1. hexagonal WC (No. 187), (10-10) slab: RPBE adsorption energy of O by RPBE -1.25 eV
2. In1 Ni4 Tb1 (No. 216), (100) slab: RPBE adsorption energy of O by RPBE -0.54 eV
3. Pt15Ag4Ge5 (P-1), (001) surface: RPBE adsorption energy of O by RPBE 1.74 eV, adsorption energy of OOH by RPBE 3.93 eV, adsorption energy of O less that of OOH by RPBE -2.19 eV
4. Rh2InSn3 (Cmmm), (001) surface: RPBE adsorption energy of O by RPBE 0.90 eV, adsorption energy of CO by RPBE -0.68 eV, adsorption energy of O less that of CO by RPBE 1.58 eV
5. Cu4 K1 Sn2 (No. 166), (0001) slab: RPBE adsorption energy of O by RPBE 0.19 eV
6. Pd6AuBi (P4/mmm), (112) surface: RPBE adsorption energy of O by RPBE 1.81 eV, adsorption energy of OH by RPBE 0.84 eV, adsorption energy of O less that of OH by RPBE 0.98 eV
7. Cu1 Pd1 Zn2 (No. 123), (110) slab: RPBE adsorption energy of O by RPBE 0.55 eV, adsorption energy of CO by RPBE -0.73 eV, adsorption energy of O less that of CO by RPBE 1.27 eV
8. As1 Pd1 Se1 (No. 198), (100) slab: RPBE adsorption energy of O by RPBE 1.38 eV, adsorption energy of OOH by RPBE 3.75 eV, adsorption energy of O less that of OOH by RPBE -2.37 eV